[DFT-PBEsol] Ti3In, (10-10) film, ~10 Å thick, outermost In replaced by Al: magnetization M = 0.06 Bohr magnetons per atom
[DFT-HSE06] Sc3Ir2Cu (P4/mmm), (110) surface, 8.9 Å film (remark: doubtful: it includes the strain energy of another functional's geometry): surface energy σ = 1.73 J/m2
[DFT-HSE06] (10-10) BaZrO3 surface (R-3c), thickness t = 3.4 Å: ionization potential (IP) = 6.45 eV
[DFT-r2SCAN] GaAl3N2P2 (Cm): a-axis lattice constant = 13.02 Å, lattice parameter b = 3.463 Å, c-axis lattice parameter = 5.995 Å
[DFT-HSE06] Sc4ZrAg3 (P4/mmm), neutral zirconium monovacancy (VZr), cell size N_atoms = 32: electronic density of states near the Fermi level (within about 0.4 eV) = 0.789 states/eV per atom
[DFT-PBEsol] (110) Hf2RuRh surface (Fm-3m), thickness t = 9.1 Å: surface energy σ = 1.96 J/m2
[PBEsol+DMFT] NbGeAs (P4/nmm), neutral native germanium interstitial (Ge_i), cell size N_atoms = 24: largest screened d-shell local moment in the paramagnetic phase = 0.039 μ_B, largest instantaneous d-shell moment m_inst = 1.720 μ_B
[DFT-r2SCAN] Mg2Au4AgAl (R-3m), neutral Mg vacancy, 32-atom cell: largest displacement of a host atom = 0.449 Å
[MACE-MPA-0 (machine-learned potential)] Fe6PtPdNi2 (P4mm): volume = 12.7 Å3/atom
[DFT-PBEsol] Pt12CoNi2 (I4/m): magnetization M = 0.38 Bohr magnetons per atom
[DFT-HSE06] thortveitite-type In2Ge2O7 (C2/m): calculated max. energy gap near E_F = 3.871 eV, calculated HOMO-LUMO energy gap ΔE_HL = 3.871 eV [observed: band gap = 4.43 eV]
[DFT-PBEsol] (010) Pd3Ag4 surface (Immm), thickness t = 4.0 Å: calculated E_gap = 0.00 eV
[DFT-HSE06] (001) LiCaSb surface (Pnma), thickness t = 4.1 Å: calculated E_gap = 1.72 eV
[DFT-HSE06] Ga6N5As (Cm), neutral nitrogen monovacancy (VN) (site 4 of 5), vs. pure elements, 24 atoms/cell (remark: doubtful: it includes the strain energy of another functional's geometry): defect formation enthalpy ΔH_f = 3.37 eV
[DFT-PBEsol] V5Ga2Si (Fmmm), neutral Ga vacancy, 32-atom cell, from the pure elements: defect formation enthalpy ΔH_f = 2.05 eV
[DFT-HSE06] Rb2PdO2 (Immm): calculated max. energy gap near E_F = 3.059 eV, calculated HOMO-LUMO energy gap ΔE_HL = 3.059 eV
[DFT-r2SCAN] CaCuO2 (Cmmm): a-axis lattice constant = 6.711 Å, lattice parameter b = 9.234 Å, c-axis lattice parameter = 3.101 Å, crystal density = 4.688 g cm⁻³, average distance from each atom to its closest neighbor = 2.018 Å, Cu–neighbour distance averaged over the 2 closest atoms = 1.914 Å
[DFT-r2SCAN] EuAgP (P63/mmc), Sb substituting for P, 1 in 8: electronic density of states near the Fermi level (within about 0.4 eV) = 1.931 states/eV per atom, degree of spin polarisation around E_F = 99.08 %, net spin magnetization integrated over the cell = 56 μ_B, maximum spin magnetic moment on a single atom = 6.910 μ_B
[DFT-r2SCAN] SrCaPtAu (F-43m), (110) surface, 5.1 Å film: average distance from each atom to its closest neighbor = 2.912 Å, vertical distance between the film's topmost and bottommost nuclei = 3.278 Å, shortest interatomic distance = 2.852 Å
[DFT-r2SCAN] Sc3InS6 (R3): calculated max. energy gap near E_F = 1.785 eV, calculated HOMO-LUMO energy gap ΔE_HL = 1.785 eV
[PET-OMat-S (machine-learned potential)] (11-20) Mg4IrPtSi2 surface (P-6m2), thickness t = 4.2 Å: surface energy σ = 1.09 J/m2
[DFT-HSE06] stannite Cu2CdSnS4 (I-42m), manganese-on-copper substitution (MnCu), substitution level 1/8 (remark: doubtful: it includes the strain energy of another functional's geometry): ΔE_sub = -0.06 eV
[SevenNet-l3i5 (machine-learned potential)] (100) SrPt2Zn4 surface (P4_2/mnm), thickness t = 11.5 Å: surface energy σ = 1.05 J/m2
[DFT-HSE06] SnAt2 (P63mc) (remark: doubtful: it includes the strain energy of another functional's geometry): E_f = -0.78 eV per atom
[r2SCAN+rVV10] Ti4CrPd3 (P4/mmm), neutral palladium monovacancy (VPd) (13-fold site), cell size N_atoms = 32: electronic density of states near the Fermi level (within about 0.4 eV) = 1.072 states/eV per atom
[DFT-PBEsol] C15 TmIr2, calcium-on-thulium substitution (CaTm), substitution level 1/8: a-axis lattice constant = 7.462 Å, average distance from the dopant site to its 16 nearest neighbors = 3.141 Å, relative change in volume per atom = 0.168 %
[r2SCAN+rVV10] Nb2Cr3Al (R-3m), neutral aluminum-on-chromium antisite (AlCr), vs. pure elements, 24 atoms/cell: defect formation enthalpy ΔH_f = -0.28 eV
[DFT-PBEsol] (100) CuInGa3 surface (P2_1/m), thickness t = 11.9 Å: electronic density of states near the Fermi level (within about 0.2 eV) = 0.357 states/eV per atom
[DFT-r2SCAN] (10-11) Ir4Rh surface (R-3m), thickness t = 7.0 Å: work function Φ = 5.21 eV
[HSE06+D3(BJ)] Ga8Te5Se2S (Pm): calculated E_gap = 1.19 eV
[DFT-r2SCAN] Nb3Br8, neutral bromine monovacancy (VBr) (site 3 of 4) in a sheet, cell size N_atoms = 33: electronic density of states near the Fermi level (within about 0.4 eV) = 0.265 states/eV per atom
[AM05] CaPt4Si2 (P4_2/mnm), sodium-on-calcium substitution (NaCa), substitution level 1/4: electronic density of states near the Fermi level (within about 0.4 eV) = 0.406 states/eV per atom